r2SCAN meta-GGA gives a neutral Ca self-interstitial in cubic Ca6ZrSe8 (space group #225) (30 atoms per supercell) (remark: doubtful: the moment doesn't fit the electron count, so bands are partly filled on this k-mesh) a total magnetization of the cell of 1.678 μ_B and a max. atomic spin moment m_s of 0.685 μ_B.
DFT-LDA predicts that trigonal Co11Pd3 (space group #156) (remark: doubtful: it includes the strain energy of another functional's geometry) has a ΔE_f of 0.09 eV/atom.
r2SCAN meta-GGA predicts that a substitutional Cr impurity at the W site (site 1 of 2) in tetragonal TiW4Si10 (space group #139) (x_Cr = 12.5%) has a density of states N(E) averaged over approximately E_F ± 0.4 eV of 0.193 states/eV per atom.
DFT-LDA predicts that a neutral Sn vacancy in tetragonal CdSnBi2 (space group #122) (vs. pure elements, 32 atoms/cell) (remark: doubtful: it includes the strain energy of another functional's geometry) has a defect formation enthalpy ΔH_f of 1.96 eV.
r2SCAN meta-GGA predicts that a neutral interstitial H atom in tetragonal Sc4CSb2 (space group #139) (35 atoms per supercell) has a density of states N(E) averaged over approximately E_F ± 0.4 eV of 0.679 states/eV per atom.
PBEsol+DMFT gives a substitutional Pd impurity at the Ge site in orthorhombic copper metagermanate (x_Pd = 25%) (remark: not the ground state; doubtful: the run may have ended in a false, metastable or unconverged electronic or spin state) a maximum long-time d-shell magnetic moment in the paramagnetic phase of 0.940 μ_B and a maximum instantaneous local moment of a d shell of 1.147 μ_B.
DFT-LDA predicts that a (1 1 0)-oriented tetragonal Mg3AgCu2 surface (space group #123) (film thickness 8.8 Å) (remark: doubtful: it includes the strain energy of another functional's geometry) has a surface energy per unit area of 1.08 J m⁻².
TM predicts that a (1 0 0)-oriented orthorhombic NiAgIn2 surface (space group #44) (film thickness 8.8 Å) has an E_vac − E_F of 4.06 eV.
HSE06 hybrid DFT gives a (1 0 0)-oriented orthorhombic GaAlAsSb surface (space group #25) (film thickness 18.8 Å) a calculated E_g (direct) of 1.264 eV.
HSE06 hybrid DFT gives orthorhombic Pd4Ni2Ge2Si (space group #38) a density of states N(E) averaged over approximately E_F ± 0.4 eV of 0.200 states/eV per atom.
MACE-MPA-0 (machine-learned potential) predicts that a neutral Sb vacancy (site 3 of 7) in monoclinic Ti4GeSb7 (space group #6) (vs. pure elements, 24 atoms/cell) has a defect formation enthalpy ΔH_f of 1.77 eV.
optB88-vdW gives a substitutional I impurity at the Se site (site 1 of 8) in triclinic Hf3Ta2S2Se8 (space group #1) (on 1 of 16 sublattice sites) a density of states N(E) averaged over approximately E_F ± 0.4 eV of 0.259 states/eV per atom.
N12 gives a (10-10)-oriented rhombohedral PtAl4Si surface (space group #166) (film thickness 7.3 Å) a density of states N(E) averaged over approximately E_F ± 0.2 eV of 0.371 states/eV per atom.
r2SCAN meta-GGA predicts that triclinic Ba2Ru7O18 (space group #2) has a density of states N(E) averaged over approximately E_F ± 0.4 eV of 0.599 states/eV per atom.
r2SCAN meta-GGA predicts that the (0 0 1) surface of monoclinic silicon dioxide (SiO2) (space group #14) (film thickness 12.3 Å) has an electron affinity of 2.24 eV. Measurements on SiO2 (amorphous) find an electron affinity of 0.9 eV (298 K).
HISS gives a (1 0 0)-oriented orthorhombic BaMg2O3 surface (space group #71) (film thickness 3.5 Å) an electron affinity of 1.42 eV.